gaseous NbF4(NHtBu)⁻, doublet, anion of: (tert-butylamido)tetrafluoroniobium by ωB97X-D3(BJ) → Hirshfeld charge of the niobium atom 0.76 e, min. signed Hirshfeld charge on one F atom -0.40 e, Hirshfeld charge of the most positive fluorine atom -0.34 e, net Hirshfeld charge of the tert-butylamide ligand -0.32 e, Hirshfeld spin population on the Nb atom 0.82, lowest Hirshfeld spin population among the fluorine atoms 0.01